Simulation summary

Task: estimate the HISS result for a Si vacancy close to the Si(001)/SiO₂ interface in model no. 3 (8.8 Å into the Si from interface 2, at a site bonded to 4 Si) (remark: one site in one model; one charge is only metastable; the same calculation in HSE06 missed its lab check).
Answer: defect level (+2/+1) above EV of silicon -0.09 eV